Simulation summary

formula, symmetry, theory, spectral width of the indefinite-permittivity range [eV], absorptive part ε_2 of the interband dielectric function averaged from 800 to 2500 nm
Pt2InAl, Pmmm, r2SCAN, 0.00, 27
orthorhombic intermetallic Sc2PdZn5, #63, r2SCAN, 0.00, 46